compound  space group  theory  result
Sc3MgZn  Cmcm  r2SCAN  saturation magnetization 0.13 T; spin polarization ratio at the Fermi level -32 %
Au2InSr  R-3m, No. 166  r2SCAN  avg. Bader vol. (Sr) 19.6 Å^3; avg. Bader vol. (Au) 29.6 Å^3; avg. Bader vol. (In) 22.6 Å^3